Calculated properties

Task: estimate the r2SCAN result for Lu$_{2}$Ge$_{2}$O$_{7}$ (lutetium digermanate) (P2$_{1}$, No. 4).
Answer: incompressibility 164 GPa

Q: What does r2SCAN give for OsIr2 (Cmcm)?
A: The incompressibility is 396 GPa.